Computed values

r2SCAN+SOC run on Cs4TlI3Cl2 in P1 (remark: doubtful) finished: hole effective mass (harmonic mean over directions) = 2.766 m₀
TASK run on GeSi7C8 in P-4m2 finished: hole effective mass (harmonic mean over directions) = 1.103 m₀